Simulation summary

Crystal  Symmetry  Case  Functional  Remark  Result
Si-Si bond-breaking attack of HF$_{2}$⁻(aq) on the SiH(SiH$_{3}$)$_{2}$-SiH$_{3}$ cluster model of silicon  -  1 further explicit water, etchant at 1 mol/L, an alternative to the lowest path found, associative path  r²SCAN-D4/SMD//B3LYP-D4  this method missed its lab check; with so few waters the barrier may be far off  Gibbs energy of activation at 25 °C taken as the largest increase from the reactants or any preceding minimum 114.0 kJ mol⁻¹
cubic C (carbon)  Fd$\bar{3}$m  nitrogen interstitial at the 90° Shockley partial, Burgers vector 1/6⟨112⟩, line along ⟨110⟩, glide plane (111), core structure: glide set, with the double-period reconstruction, one defect per 10.1 Å of line  r2SCAN meta-GGA  not checked against measurements  charge transition level ε(+1/0) at the dislocation core, relative to the bulk VBM 2.34 eV; charge transition level ε(0/-1) at the dislocation core, relative to the bulk VBM 2.62 eV; +1/0 charge-state transition energy in the bulk crystal, away from the dislocation, referenced to the bulk valence band edge 0.21 eV; 0/-1 charge-state transition energy in the bulk crystal, away from the dislocation, referenced to the bulk valence band edge 3.47 eV
silicon (110) passivated with hydrogen except at the sites involved  -  reaction SnH3* + H* → SnH2* + H2(g) (elimination from an adsorbed fragment; the group's H leaves with the other site's H) at two bonded surface atoms (Si-SnH3 and Si-H), 1.25 nm² cell  r²SCAN+rVV10  its k-points omit Γ, so the gap may be too wide  highest occupied orbital energy E$_{HOMO}$ of the unreacted slab (vacuum level at zero) -5.36 eV; lowest unoccupied orbital energy of the unreacted slab on the vacuum scale -3.30 eV
F-terminated amorphous HfO$_{2}$ (6.7 F nm⁻²)  -  intact adsorbed HfCl4, coverage 0.84 per nm²  r²SCAN on r²SCAN+rVV10 geometries  one small patch, and a learned potential made the glass; the surface is metastable, as it has a lower form; a bond of the surface opens  E$_{vac}$(with adsorbate) − E$_{vac}$(without adsorbate) 0.77 eV
ZrO$_{2}$:Sn (Pca2₁, Sn on 6.25% of cation sites)  -  clamped to the polar phase's (001) plane at -2% biaxial strain, in its own lowest orientation, one quasi-random Zr30Sn2O64 cell  HSE06 on r²SCAN+rVV10 geometries  not checked against measurements  calculated electronic band gap (counting any defect levels) 5.32 eV
F on O's site in amorphous Ga-Zn oxide (Ga:Zn = 1:5)  -  mean over sites  HSE06 hybrid DFT  a learned potential made the glass; not checked against measurements; a lower hop is often missed; one hop doesn't show how mobile it is  lowest single-hop migration barrier of F, charge +1 1.37 eV
O$_{2}$(ads) on the mixed Si–Ti termination of C54-TiSi$_{2}$(131) (unit cell edges a < b < c)  -  -  RPBE//rev-vdW-DF2  the same calculation in rev-vdW-DF2 missed its lab check; some starts fell apart, so it may be short-lived  E$_{ad}$ (negative = bound) -2.50 eV; formation energy relative to H$_{2}$O(g) and H$_{2}$(g) 2.22 eV
Rh(CH$_{2}$CHCH$_{2}$)(CO)$_{2}$* → Rh(CO)$_{2}$* + CH$_{2}$CHCH$_{2}$* on Rh(111) with 2.0 CH$_{2}$CHCH$_{2}$/nm² preadsorbed  -  1.01 nm² cell  rev-vdW-DF2  this method missed its lab check on clean surfaces' barriers; the layer rearranges into a higher form than its reference, and a lower one may exist; DFT didn't follow the whole path  forward barrier E$_{a}$,fwd, referenced to the adsorbed reactant 1.01 eV; apparent activation energy relative to the gas-phase reactant -2.19 eV; transition-state energy relative to that on the clean surface, both referenced to the gas phase 0.54 eV
RuCl2(CO)3 + N2H4 → Ru(NH2NH)Cl(CO)3 + HCl (gas-phase protonolysis)  -  -  r²SCAN-D4//ωB97X-D3(BJ)  the same calculation in ωB97M-V missed its lab check on activation energies  TS enthalpy at 298 K relative to separated reactants (singlet pathway, step 1 of 2) -43.3 kJ mol⁻¹
c-boron nitride  -  gadolinium substituting for boron  r2SCAN meta-GGA  the spin is unsure  unpaired electron count excluding 4f shells at charge +1 1; unpaired electron count excluding 4f shells at charge 0 0.0
gas-phase ligand exchange between AlH(CH$_{3}$)$_{2}$ and SiF$_{4}$ to form AlH(CH$_{3}$)F and SiF$_{3}$CH$_{3}$  -  -  ωB97X-D3(BJ)  -  interatomic distance R(Al-F) of the newly created bond in the first product 1.66 Å; Al-F Mayer BO (bond formed, product 1) 1.06; q_Al (Hirshfeld, product 1) 0.63 e; newly formed Si–C bond distance in product 2 1.83 Å; Mayer bond order (MBO) of the newly formed Si–C bond in the second product 1.18; Hirshfeld charge on Si in the second product 0.59 e
hydroxylated α-cristobalite SiO$_{2}$(101) (single silanols, 4.9 OH/nm²)  -  band of the bend of OH bonded to Si (mixed with the Si-O stretch of OH bonded to Si; motion of the slab's own bonds; the lower in wavenumber of 2 such; one mode per cell) at the reacting site after the step O-SiMe3* + Sn(NMe2)4 → O-Sn(NMe2)3* + SiMe3(NMe2) (earlier: SiMe3(NMe2) binds at O-H and loses NMe2 as HNMe2), 1.6 nm² cell  r²SCAN+rVV10  the product may have lower forms  weight of the assigned motion in the band 51 %
Cl diffusion along the Σ3 (110) twist grain boundary in bcc Mo  -  -  DFT (PBEsol)  the same calculation in r2SCAN missed its lab check  ΔE$_{seg}$ (reference: most stable solute site in bulk Mo, negative = segregation favored) -0.50 eV
4H-SiC  P63mc  C on Si's site next to P on Si's site, 4H polytype, charge 0, spin 1/2, on the quasi-cubic site of Si and the quasi-cubic site of Si, about C1 symmetry, nucleus: Si with 4 C at 1.88 to 1.89 Å, 2.67 Å from the atom with the most spin  HSE06 hybrid DFT  this charge is never the stable one  Voronoi atomic spin population ρ 0.038 electrons; site-projected net spin of s character (PAW sphere) 0.007 electrons; p-projected spin magnetization within the atom's PAW sphere 0.008 electrons; d contribution to the site's PAW-sphere spin magnetisation 0.006 electrons
rocksalt lead selenide  -  tungsten substituting for lead  DD-RSH-CAM  a further charge may be stable; this method missed its lab check  lower end of the stable charge-state range 0.00 e
amorphous In-Ga-Zn-O (In:Ga:Zn = 1:1:4)  -  In atom (bonded to 5 O; 3.45 Å from the defect) at interstitial H (charge -1; as H on metal; nearest metals Zn at 1.8 Å, Ga at 1.8 Å, Zn at 2.2 Å, Zn at 2.5 Å and Zn at 2.7 Å)  r2SCAN meta-GGA  not checked against measurements; a learned potential made the glass; usually not the lowest form at this charge; without the cell's charged background, about 0.2 eV higher per unit of positive charge; with the core hole its sign may differ  In 1s binding energy shift in the initial-state approximation, relative to the In mean in the pristine film 0.17 eV; initial-state indium 1s core-electron binding energy minus that of the same atom without the defect -0.01 eV
third intermediate in the aqueous cleavage of the B-O bond of B(OH)2-OSi(OH)3 (a cluster model of borosilicate glass) by HF  -  1 further explicit water, etchant at 1 mol/L, associative path; at this point: adduct  ωB97M-V/SMD//B3LYP-D4  -  B–O(leaving group) Wiberg bond index 0.48; IAO net charge q(B) of the central atom 0.98 e; charge of the departing O atom in the intrinsic atomic orbital basis -0.79 e; B–F Wiberg index for the newly created bond 0.74
cubic Cu (copper)  Fm$\bar{3}$m  decohesion at a (100) layer of zinc atoms substituting for copper, 3.92 Zn per nm² or 1 per 4 primitive cells of the plane, neutral cell, cut between atomic planes 1.79 Å apart  PBEsol on rescaled r²SCAN geometries  not checked against measurements  change in unrelaxed cleavage energy per Zn atom with respect to the pristine crystal -0.27 eV; maximum traction under rigid separation (estimated at the r2SCAN peak-traction opening) 23.5 GPa; relative change in peak traction compared with the pure crystal, estimated at the r2SCAN peak opening -5.7 %
decomposition of adsorbed Al(acac)(CH$_{3}$)$_{2}$ to adsorbed Al(CH$_{3}$)$_{2}$ and an adsorbed acetylacetonate ligand on the Al/Ru-terminated (110) surface of RuAl  -  acac: acetylacetonate  optB88-vdW//rev-vdW-DF2  the same calculation in rev-vdW-DF2 missed its lab check  forward barrier E$_{a}$,fwd, referenced to the adsorbed reactant 1.33 eV; apparent activation energy relative to the gas-phase reactant -0.95 eV
monolayer of WSe2  -  one impact of a neutral 25 eV Ar atom, incident along the normal, aimed at a point 0.1 Å from the middle of the widest gap between the top atoms, on a line that passes 1.81 Å from Se at the top and 1.94 Å from Se at the top, slab at 0 K  r²SCAN molecular dynamics  not checked against measurements; one trajectory, not a mean  substrate broken-bond count (final state) 0.00
Ge(111), with one H on each top Ge atom, after adsorbing 4.8 H per nm²  -  1.25 nm² cell  r²SCAN+rVV10  a rebuilt layer, which a real surface needn't reach; this method missed its lab check on level shifts  valence-band maximum (VBM) of the upper half-slab on the absolute vacuum scale -4.62 eV; lowest unoccupied state in the upper half of the slab, referenced to the vacuum level -3.71 eV
gas-phase reaction Mo(CO)5 + Si(OH)3(Si(OH)3) → Mo(Si(OH)3)2(CO)5  -  second reactant: a molecular model of an oxygen vacancy, which is an Si-Si bond; surface modeled: silica  PBE0-D3(BJ)//ωB97X-D3(BJ)  not checked against measurements  ΔH$_{rxn}$ at 298 K -92.2 kJ mol⁻¹
hydroxylated (0001) surface of wurtzite ZnO with 5.6 bridging OH groups per nm²  -  band of the Zn-O stretch of O bonded to Mo and Zn (2 modes per cell) at the reacting site after the step O-H* + MoO2Cl2 → O-MoO2Cl* + HCl, 1.1 nm² cell  DFT (PBEsol)  not checked against measurements; the slab has an unscreened polarization field; the product may have lower forms  surface-normal component of the infrared intensity per cell 14 km/mol
amorphous phase of GeS$_{2}$  -  reaction S-S + H2 → S-H + H-S of one molecule with one S-S bond, at one 2.06 Å bond picked for a low transition state, for a low product and as typical, with the attacked S bonded to 1 S and 1 Ge, and the leaving S to 1 S and 1 Ge at an angle of 101° to the bond, before the molecule comes  r²SCAN+rVV10  a learned potential made the glass  net Bader charge of the sulfur atom under attack -0.30 e; AIM charge on the departing sulfur atom -0.30 e